{"compound": "unsupported (101) nanosheet comprising 8 cationic layers of orthorhombic Pca21-Hf0.5Zr0.5O2", "system": "polar axis c, Hf and Zr in alternate planes, in-plane lattice relaxed, with areas as cut, with 1 × (OH⁻ added on the positive face and H⁺ added on the negative face) per 37 Å² cell", "method": "r2SCAN+rVV10", "remark": "not checked against measurements; sensitive to the arrangement of H; the k-mesh can miss a band edge", "ionisation potential at the positive polar surface [eV]": 6.24, "ionization potential of the negatively polarized surface [eV]": 6.29, "electron affinity E_vac − E_C on the side with positive bound polarization charge [eV]": 1.88, "E_vac − E_CBM at the negative polar face [eV]": 1.92, "calculated band gap (counting any surface states) [eV]": 4.37}
{"compound": "vacuum-separated ZrO2 (001) slab containing 6 cation planes and constructed from the tetragonal structure (space group P42/nmc)", "system": "indexed on a 3.6 × 3.6 × 5.2 Å cell, at +1.5% biaxial strain, bare", "method": "r2SCAN+rVV10", "remark": "not checked against measurements; it may have no barrier to the lower form; only metastable; the k-mesh can miss a band edge", "energy from the valence band maximum to the vacuum level (average of both surfaces) [eV]": 7.46, "E_vac − E_CBM averaged over both faces [eV]": 3.45, "calculated band gap (counting any surface states) [eV]": 4.01}
{"compound": "a free-standing (101) film of 8 cation layers cut from polar orthorhombic (Pca21) HfO2", "system": "polar axis c, at -3% biaxial strain, bare, faces named by its polarization as cut", "method": "r2SCAN+rVV10", "remark": "not checked against measurements; the film left that phase as it relaxed, and what it became depends on the search; the k-mesh can miss a band edge", "ionisation potential at the positive polar surface [eV]": 5.85, "ionization potential of the negatively polarized surface [eV]": 5.85, "electron affinity E_vac − E_C on the side with positive bound polarization charge [eV]": 2.18, "E_vac − E_CBM at the negative polar face [eV]": 2.18, "calculated band gap (counting any surface states) [eV]": 3.67}